Calculated properties

compound & space group & system & theory & remark & vacuum work function [eV] & measured \\
\hline
(11$\bar{2}$0) V$_{3}$Cr$_{4}$ surface & R3m & film thickness 10.1 Å & HSE06 & - & 4.84 & - \\
Ca3Ga4Si2 & C2/m & (110) surface, 7.8 Å film & HISS & - & 4.17 & - \\
(001) Rh$_{5}$CuAl$_{6}$ surface & Immm & film thickness 19.1 Å & rev-vdW-DF2 & - & 4.96 & - \\
(0001) rhombohedral DyOF surface & - & film thickness 12.6 Å & PBEsol & - & 4.54 & - \\
Au$_{3}$In$_{5}$Sn & - & (010)-cut slab, slab thickness ca. 14 Å, Miller indices {110} in the underlying cubic lattice, Sb substitution at the outermost In positions & HSE06 & - & 4.31 & - \\
(110) Y$_{3}$ZnGa$_{2}$ surface & P4/mmm & film thickness 9.9 Å & HSE06 & - & 3.64 & - \\
Zr$_{2}$NbTe$_{6}$ & C2/m & ultrathin sheet, 2-layer & vdW-DF2 & - & 5.14 & - \\
(100) TaIr$_{5}$ surface & Cmmm & film thickness 7.7 Å & BLYP & - & 4.21 & - \\
(10$\bar{1}$0) BaMgAu surface & P$\bar{6}$2m & film thickness 14.0 Å & HSE06 & - & 2.25 & - \\
HfTi2C & Cmmm & (100) surface, 6.9 Å film & mBEEF & - & 4.09 & - \\
HfZrCoAs & - & (100)-cut slab, thickness: approx. 10 Å, indexing: ordered cell & r²SCAN & - & 4.06 & - \\
(010) Ag$_{5}$BiTe$_{6}$ surface & C2/m & film thickness 18.6 Å & r²SCAN & - & 4.91 & - \\
Ba6Sr2Pd & Fm-3m & (111) surface, 7.2 Å film & N12 & - & 2.00 & - \\
(010) Pd$_{4}$Cu$_{3}$In$_{2}$ surface & C2/m & film thickness 8.1 Å & OFR2 & - & 4.50 & - \\
(110) Y$_{3}$ScIn$_{4}$ surface & P4/mmm & film thickness 5.1 Å & AM05 & - & 2.97 & - \\
PdAgZnIn & F-43m & (110) surface, 9.0 Å film & GAM & - & 4.33 & - \\
(110) MgYAuCu surface & F$\bar{4}$3m & film thickness 7.1 Å & HSE06 & - & 3.20 & - \\
(100) LaAu$_{2}$Ag$_{2}$ surface & I4/mmm & film thickness 10.0 Å & optB88-vdW & - & 3.59 & - \\
(001) In surface & P4$_{1}$32 & film thickness 8.1 Å & PBEsol & - & 3.97 & In (I4/mmm): work function = 4.2 eV \\
(110) NbMoN surface & P4/nmm & film thickness 8.7 Å & optB88-vdW & - & 4.21 & - \\
(10$\bar{1}$0) PdNiGe surface & P$\bar{6}$2m & film thickness 10.8 Å & r²SCAN & - & 4.65 & - \\
(10$\bar{1}$0) YPd$_{2}$Sb surface & P6$_{3}$/mmc & film thickness 11.7 Å & r2SCAN+SOC & - & 3.48 & - \\
TiIrO$_{4}$ & - & (110)-cut slab, approximately 9 Å in thickness, {100}-oriented with respect to the parent tetragonal axes & TM & - & 6.58 & - \\
(110) YRhGe surface & Pnma & film thickness 7.2 Å & r2SCAN+SOC & - & 3.66 & - \\
(100) BaAu$_{2}$BiSb surface & P4/nmm & film thickness 9.9 Å & r2SCAN+rVV10 & - & 3.77 & - \\
(101) HfTa$_{4}$Nb$_{5}$ surface & P4/mmm & film thickness 9.7 Å & HSE06 & - & 3.68 & - \\
(100) WCoNi$_{2}$ surface & I4/mmm & film thickness 5.2 Å & r2SCAN-L & - & 4.72 & - \\
UPS & P4/nmm & (100) surface, 5.6 Å film & r²SCAN & - & 3.84 & - \\
(10$\bar{1}$0) La$_{3}$Pt$_{2}$CuIn$_{3}$ surface & P$\bar{6}$2m & film thickness 6.7 Å & r2SCAN+SOC & - & 2.62 & - \\
Ti2Fe3Pt4 & C2/m & (001) surface, 15.3 Å film & HSE06 & doubtful & 4.16 & - \\
(010) Zr$_{3}$S surface & Cmcm & film thickness 5.0 Å & HSE06 & - & 3.92 & - \\
NiS2 & - & (100) film, about 9 Å thick, with Te for the outermost S & BLYP & - & 4.10 & - \\